Compound & Symmetry & Method & Result \\
\hline
Cs3MnH6 & Fm-3m, cubic & DFT-r2SCAN & interband ε2 (0.5 eV) 11; interband ε2 (0.75 eV) 0.99; interband ε2 (1 eV) 0.00; interband ε2 (1.25 eV) 0.01; interband ε2 (1.5 eV) 0.11; interband ε2 (2 eV) 0.38 \\
Ca2La4Sb3O2 & I4/mmm, tetragonal & r²SCAN+rVV10 & interband ε2 (0.5 eV) 17; interband ε2 (0.75 eV) 22; interband ε2 (1 eV) 5.6; interband ε2 (1.25 eV) 7.3; interband ε2 (1.5 eV) 7.4; interband ε2 (2 eV) 3.5 \\
Hf4NbZn3 & P4/mmm, tetragonal & DFT-r2SCAN & interband ε2 (3 eV) 16; interband ε2 (5 eV) 10 \\
Ni5SiS2 & I4/mmm, tetragonal & r²SCAN+rVV10 & interband ε2 (3 eV) 7.4; interband ε2 (5 eV) 6.1 \\
Mg3IrCu2In3 & P-62m & DFT-r2SCAN & interband ε2 (0.5 eV) 80; interband ε2 (0.75 eV) 86; interband ε2 (1 eV) 62; interband ε2 (1.25 eV) 50; interband ε2 (1.5 eV) 34; interband ε2 (2 eV) 23 \\
Ag8AuZn2 & C2/m, monoclinic & DFT-r2SCAN & interband ε2 (0.5 eV) 103; interband ε2 (0.75 eV) 29; interband ε2 (1 eV) 12; interband ε2 (1.25 eV) 5.6; interband ε2 (1.5 eV) 3.4; interband ε2 (2 eV) 1.8 \\
MgPd2Si & Pnma, orthorhombic & DFT-r2SCAN & interband ε2 (3 eV) 9.3; interband ε2 (5 eV) 6.5 \\
WCuAl2 & Cmmm, orthorhombic & DFT-r2SCAN & interband ε2 (0.5 eV) 28; interband ε2 (0.75 eV) 22; interband ε2 (1 eV) 21; interband ε2 (1.25 eV) 18; interband ε2 (1.5 eV) 19; interband ε2 (2 eV) 17 \\
CaAg4 & I4/m, tetragonal & DFT-r2SCAN & interband ε2 (3 eV) 3.4; interband ε2 (5 eV) 3.8 \\
PdCuAu6 & P4/mmm, tetragonal & DFT-r2SCAN & interband ε2 (0.5 eV) 37; interband ε2 (0.75 eV) 14; interband ε2 (1 eV) 7.5; interband ε2 (1.25 eV) 6.9; interband ε2 (1.5 eV) 9.1; interband ε2 (2 eV) 9.3 \\
Sc3Mg2Ga4 & C2/m, monoclinic & DFT-r2SCAN & interband ε2 (3 eV) 17; interband ε2 (5 eV) 7.6 \\
TaFeNiIr & Pmmm & DFT-r2SCAN & interband ε2 (0.5 eV) 33; interband ε2 (0.75 eV) 30; interband ε2 (1 eV) 30; interband ε2 (1.25 eV) 30; interband ε2 (1.5 eV) 31; interband ε2 (2 eV) 40 \\
SrCaGaSn & Amm2 & DFT-r2SCAN & interband ε2 (0.5 eV) 4.5; interband ε2 (0.75 eV) 6.9; interband ε2 (1 eV) 6.5; interband ε2 (1.25 eV) 12; interband ε2 (1.5 eV) 16; interband ε2 (2 eV) 18 \\
CuZn5Ga & C2/c, monoclinic & DFT-r2SCAN & interband ε2 (0.5 eV) 157; interband ε2 (0.75 eV) 72; interband ε2 (1 eV) 42; interband ε2 (1.25 eV) 38; interband ε2 (1.5 eV) 44; interband ε2 (2 eV) 36 \\
Ta4Nb2W5 & P-1, triclinic & DFT-r2SCAN & interband ε2 (0.5 eV) 59; interband ε2 (0.75 eV) 31; interband ε2 (1 eV) 23; interband ε2 (1.25 eV) 20; interband ε2 (1.5 eV) 21; interband ε2 (2 eV) 21 \\
EuScAs & I4/mmm, tetragonal & DFT-r2SCAN & interband ε2 (3 eV) 11; interband ε2 (5 eV) 9.0 \\
Ti4Rh3 & R-3, rhombohedral & DFT-r2SCAN & interband ε2 (3 eV) 16; interband ε2 (5 eV) 12 \\
BaMgAu4Zn2 & R-3m, rhombohedral & DFT-r2SCAN & interband ε2 (0.5 eV) 65; interband ε2 (0.75 eV) 52; interband ε2 (1 eV) 53; interband ε2 (1.25 eV) 36; interband ε2 (1.5 eV) 28; interband ε2 (2 eV) 11 \\
YCu4In6 & I-42m, tetragonal & DFT-r2SCAN & interband ε2 (0.5 eV) 71; interband ε2 (0.75 eV) 62; interband ε2 (1 eV) 50; interband ε2 (1.25 eV) 38; interband ε2 (1.5 eV) 36; interband ε2 (2 eV) 33 \\
Mg2Pd5GaSi2 & P4/mbm, tetragonal & DFT-r2SCAN & interband ε2 (3 eV) 8.0; interband ε2 (5 eV) 6.5 \\
BaSrCa2Zn & P4/mmm, tetragonal & DFT-r2SCAN & interband ε2 (0.5 eV) 44; interband ε2 (0.75 eV) 41; interband ε2 (1 eV) 30; interband ε2 (1.25 eV) 16; interband ε2 (1.5 eV) 11; interband ε2 (2 eV) 6.2 \\
CaAuGa5 & P4/mmm, tetragonal & DFT-r2SCAN & interband ε2 (3 eV) 12; interband ε2 (5 eV) 5.1 \\
MgCo3B2 & P6/mmm, hexagonal & DFT-r2SCAN & interband ε2 (0.5 eV) 51; interband ε2 (0.75 eV) 19; interband ε2 (1 eV) 21; interband ε2 (1.25 eV) 30; interband ε2 (1.5 eV) 22; interband ε2 (2 eV) 13 \\
Sr5AgAu2 & I4/mcm, tetragonal & DFT-r2SCAN & interband ε2 (0.5 eV) 61; interband ε2 (0.75 eV) 43; interband ε2 (1 eV) 39; interband ε2 (1.25 eV) 27; interband ε2 (1.5 eV) 19; interband ε2 (2 eV) 8.6 \\
CoGa4 & R-3m & DFT-r2SCAN & interband ε2 (0.5 eV) 25; interband ε2 (0.75 eV) 27; interband ε2 (1 eV) 28; interband ε2 (1.25 eV) 27; interband ε2 (1.5 eV) 28; interband ε2 (2 eV) 33 \\
LaAgAl4 & C2/m, monoclinic & DFT-r2SCAN & interband ε2 (0.5 eV) 97; interband ε2 (0.75 eV) 64; interband ε2 (1 eV) 50; interband ε2 (1.25 eV) 45; interband ε2 (1.5 eV) 38; interband ε2 (2 eV) 29 \\
RhPd2Sb6 & P-31m, trigonal & DFT-r2SCAN & interband ε2 (0.5 eV) 48; interband ε2 (0.75 eV) 35; interband ε2 (1 eV) 30; interband ε2 (1.25 eV) 35; interband ε2 (1.5 eV) 39; interband ε2 (2 eV) 33 \\
Mg4IrPd3 & P4/mmm, tetragonal & DFT-r2SCAN & interband ε2 (3 eV) 7.5; interband ε2 (5 eV) 4.7 \\
Ca2Pd4ZnGe3 & P-4m2, tetragonal & DFT-r2SCAN & interband ε2 (3 eV) 5.0; interband ε2 (5 eV) 5.9 \\
SnNb4Se8 & C2/m, monoclinic & r²SCAN+rVV10 & interband ε2 (3 eV) 13; interband ε2 (5 eV) 12 \\
PdSbF6 & Fm-3m, cubic & DFT-r2SCAN & interband ε2 (0.5 eV) 22; interband ε2 (0.75 eV) 9.4; interband ε2 (1 eV) 5.6; interband ε2 (1.25 eV) 1.5; interband ε2 (1.5 eV) 0.40; interband ε2 (2 eV) 0.48 \\
Eu4Bi2O & I4/mmm, tetragonal & r²SCAN+rVV10 & interband ε2 (0.5 eV) 16; interband ε2 (0.75 eV) 15; interband ε2 (1 eV) 11; interband ε2 (1.25 eV) 5.9; interband ε2 (1.5 eV) 5.9; interband ε2 (2 eV) 5.8 \\